First-principles data

compound; space group; system; functional; result
Zn2SSe; P3m1; at 1 GPa; r²SCAN; "average lattice thermal conductivity at 300 K 18.05 W/m-K; lattice contribution to the thermal conductivity normal to the c axis at 300 K 18.65 W/m-K; c-axis lattice thermal conductivity at 300 K 16.85 W/m-K; mean κ_lat of the monoisotopic crystal at T = 300 K 19.02 W/m-K"
tetragonal YMn2Ga2C (yttrium manganese gallium carbide); P4/mmm; -3% strain applied along the [100] axis; GGA-PBEsol; magnetic moment per atom 0.29 Bohr magnetons per atom